Simulation summary

r²SCAN+U run on TiP₃O₉ [Cc] finished: width of the fully spin-polarized energy window below the VBM = 2.88 eV, energy separation between the spin-up and spin-down conduction band minima = 0.66 eV
r²SCAN+U run on K₂BaMnV₂O₈ [P-3m1] finished: width of the fully spin-polarized energy window below the VBM = 1.07 eV, energy separation between the spin-up and spin-down conduction band minima = 0.12 eV
r²SCAN+rVV10 run on Tl₂PbUSe₄ [P2/m] finished: width of the fully spin-polarized energy window below the VBM = 0.17 eV, energy separation between the spin-up and spin-down conduction band minima = 0.61 eV
r²SCAN+U run on V₄O₃F₉ [P1] finished: width of the fully spin-polarized energy window below the VBM = 2.47 eV, energy separation between the spin-up and spin-down conduction band minima = 0.75 eV
r²SCAN+U run on NiAuF₆ [C2/c] finished: width of the fully spin-polarized energy window below the VBM = 0.76 eV, energy separation between the spin-up and spin-down conduction band minima = 0.02 eV
r²SCAN+U run on CuUF₆ [P-1] finished: width of the fully spin-polarized energy window below the VBM = 1.67 eV, energy separation between the spin-up and spin-down conduction band minima = 2.26 eV
r2SCAN run on Rb₂RuTa₃O₁₂ [R-3m] finished: width of the fully spin-polarized energy window below the VBM = 0.50 eV, energy separation between the spin-up and spin-down conduction band minima = 0.33 eV
r²SCAN+U run on CeVO₃ [P2₁/c] finished: width of the fully spin-polarized energy window below the VBM = 0.60 eV, energy separation between the spin-up and spin-down conduction band minima = 0.03 eV